(10-10)-oriented Cu4S3 surface in P6_3/m | r2SCAN meta-GGA | work function 5.98 eV
(103)-oriented SnGe2 surface in Pmma | r2SCAN meta-GGA | work function 4.67 eV
(100)-oriented WPt2 surface in Cmcm | r2SCAN meta-GGA | work function 5.47 eV
(30-31)-oriented Co3Ir surface in P6_3/mmc | r2SCAN meta-GGA | work function 4.84 eV
(001)-oriented RbSc21Se30 surface in C2/m | r2SCAN meta-GGA | work function 3.63 eV
(111)-oriented Y2Rh2Si surface in C2/c | r2SCAN meta-GGA | work function 2.89 eV
HfTiC in P63/mmc, (10-12) surface | DFT (PBEsol) | work function 3.73 eV
LaRuOsSi2 in I-4m2, (001) surface | r2SCAN meta-GGA | work function 2.02 eV
(001)-oriented Ta7N9 surface in Immm | r2SCAN meta-GGA | work function 3.10 eV
(112)-oriented Y2Ge5 surface in Immm | r2SCAN meta-GGA | work function 3.86 eV
(021)-oriented TaBe surface in Cmcm | r2SCAN meta-GGA | work function 5.02 eV
(112)-oriented BaPd4Al2Si2 surface in P4/mmm | r2SCAN meta-GGA | work function 3.87 eV